Ti2Nb3B6 in Cmmm, (010) surface by the study of adsorption in HSE06 (starting from r2SCAN's structures) -> H adsorption energy (HSE06) -1.15 eV
RuIr<sub>2</sub>Si<sub>2</sub> in P-3m1, no. 164, (10-12) surface plane by the study of adsorption in HSE06 (starting from r2SCAN's structures) -> H adsorption energy (HSE06) -0.746 eV
AlTiN2 in P4/mmm, (001) surface by the study of adsorption in HSE06 (starting from r2SCAN's structures) (remark: on one of two sides that nearly tie) -> H adsorption energy (HSE06) -0.68 eV, energy of adsorption of OH from the Heyd–Scuseria–Ernzerhof (HSE06) functional -1.687 eV, atomic hydrogen adsorption energy minus OH adsorption energy with the HSE06 hybrid functional 1.01 eV
Sc<sub>3</sub>Ni<sub>6</sub>Ge<sub>2</sub> in Im-3m, no. 229, (110) surface plane by the study of adsorption in HSE06 (starting from r2SCAN's structures) -> H adsorption energy (HSE06) -1.36 eV